Computed values

| compound | space group | theory | remark | result |
|---|---|---|---|---|
| monoclinic Li₅VO₅ | C2/m | vdW-DF2 | doubtful | hole effective mass (harmonic mean over directions) 1.649 mₑ |
| monoclinic AgAuS | P2₁/m | DFT (LDA) | doubtful: the gap is so narrow that the bands may be inverted | hole effective mass (harmonic mean over directions) 0.104 mₑ |
| monoclinic CaPb₂BrCl₅ | Cm | rVV10 | - | hole effective mass (harmonic mean over directions) 2.227 mₑ; G_H 9.10 GPa; aggregate Young's modulus Y (VRH) 24.18 GPa; Γ-point frequency of the computational cell's topmost phonon branch 239.2 cm^-1; mixing energy relative to CaPb₂Br₆ and CaPb₂Cl₆ in the C2/m structure 1.697 meV atom⁻¹; ν_VRH 0.329 |
| monoclinic CsRbGaInO₄ | P2/m | DFT-PBEsol | - | hole effective mass (harmonic mean over directions) 1.349 mₑ; G_H 43.63 GPa; aggregate Young's modulus Y (VRH) 114.4 GPa; ν_VRH 0.311; longitudinal sound velocity v_l (polycrystalline) 4.957 km/s |